Simulation summary

crystal  symmetry  case  functional  result
K6NaCaSc(CN2)6  P2/m  -  HSE06  HSE06 BTE lattice thermal conductivity κL in the best-conducting direction at 300 K 1.36 W/mK
Zn2W3O8  P63mc  temperature: 300  Boltzmann equation in r2SCAN+U  average κ_lat (r2SCAN+U, 300 K) 11.6 W/mK; r2SCAN+U BTE phonon thermal conductivity κph in the direction of poorest heat conduction at 300 K 6.80 W/mK; κ_lat anisotropy ratio (max/min) at 300 K from BTE calculations using r2SCAN with a Hubbard U correction 2.05; average frequency-normalised phonon broadening at 300 K from r2SCAN+U Boltzmann transport calculations 1.09 %; κC/(κP + κC) at T = 300 K (r2SCAN+U phonon BTE) 2.00 %